Crystal  Space group  System  Functional  Remark  Result
reaction SiCl* + H* → HCl* + Si* on Si-terminated tetragonal MoSi2(112) precovered with 14.5 O per nm²  -  in-plane cell area 1.24 nm²  rev-vdW-DF2  this method missed its lab check on clean surfaces' barriers; the layer has a lower arrangement that the search missed; the barrier may be too high, as the path starts above the reactants' lowest state; the surface itself rearranges; the layer rearranges into a higher form than its reference, and a lower one may exist; may include a further rebuilding of the surface  change in transition-state energy from the clean surface, with both energies relative to the gas 2.64 eV
α-titanium  P6₃/mmc  tin–vacancy pair moving on the titanium sublattice, path: the lowest for long-range travel within one plane  RPBE  a rival form or path lies close; the same calculation in PBEsol missed its lab check  activation volume for migration (positive when the barrier increases with pressure) -1.4 Å^3; slope of migration energy vs. tensile biaxial strain in the (001) plane 7 meV/%; lower limit over orientations of the slope of hopping barrier versus tensile strain, uniaxial loading along [100] -37 meV/%; max. dE_m/dε over orientations (uniaxial stress ∥ [100], tensile ε > 0) 69 meV/%
α-Al2O3  R-3c  Re on Al's site  HSE  -  nearest-neighbour distance d_NN of Re (neighbour: O), charge +4 1.79 Å; displacement of Re from the lattice site in charge state +4 0.08 Å; nearest-neighbour distance d_NN of Re (neighbour: O), charge +3 1.80 Å; displacement of Re from the lattice site in charge state +3 0.06 Å; nearest-neighbour distance d_NN of Re (neighbour: O), charge +2 1.89 Å; displacement of Re from the lattice site in charge state +2 0.04 Å
gas-phase ion-pair formation e⁻ + SnMe3(iPr) → SnMe2(iPr)⁺ + CH3⁻ + e⁻  -  -  B2GP-PLYP-D3(BJ)//ωB97X-D3(BJ)  not checked against measurements  0 K thermochemical threshold energy 9.14 eV
Mo(NH)Cl₂* decomposition to MoNCl₂* + H* over Mo/N-terminated β-Mo₂N(001)  -  -  rev-vdW-DF2  this method missed its lab check; the barrier may be too low, as DFT didn't follow the whole path  barrier height from the adsorbed reactant to the transition state 0.89 eV
unsupported (010) nanosheet comprising 4 cationic layers of orthorhombic Pca21-Hf₀.₅Zr₀.₅O₂  -  spontaneous polarization along c, Hf/Zr/Hf/Zr plane sequence, bare slab  HSE06 on r2SCAN+rVV10 geometries  not checked against measurements  specific surface energy (mean of both faces) 1.81 J m⁻²; E − E(bulk monoclinic P21/c) 816.7 meV per cation; ΔE_bulk of the parent phase relative to the m-phase (P21/c) 66.5 meV per cation; magnitude of the vacuum potential step across the slab 0.00 eV
an isolated pair of neutral K and Mn atoms  -  lowest electronic state found, spin-unrestricted  scalar-relativistic r2SCAN  spin-contaminated, so the true ground state's may differ  net number of unpaired electrons at 2.6 Å 4; net number of unpaired electrons at 2.8 Å 4; net number of unpaired electrons at 3 Å 4
clean Al(110) surface after uptake of 4.4 H atoms/nm²  -  reaction H(g) → H(surface), surface area of 0.90 nm² per cell  RPBE//r2SCAN+rVV10  r2SCAN+rVV10 missed its lab check; a rebuilt layer, which a real surface needn't reach  mean ΔE_rxn from zero up to this coverage -2.17 eV